rev-vdW-DF2 predicts that the band of the C-C stretch of CH bonded to two C and Ru (mixed with the bend of CH bonded to two C and Ru; the higher in wavenumber of 2 such; 2 modes per cell) at the reacting site after the step O-H* + RuCp2 → O-Ru(C5H5)* + CpH on α-cristobalite SiO2(101) with 4.9 single silanols per nm² (1.6 nm² cell) (remark: the product may have lower forms) has an average length of the stretching bonds of 1.442 Å.
PBEsol gives the band of the Si-H stretch of SiH bonded to three Si (3 modes per cell) beside the reacting site before the step SiHCl3(g) → SiHCl2* + Cl* (at two bonded surface atoms (bare Si and bare Si)) on Si(110) with adsorbed H covering the rest of the surface (cell area 1.3 nm²) an average length of the stretching bonds of 1.509 Å.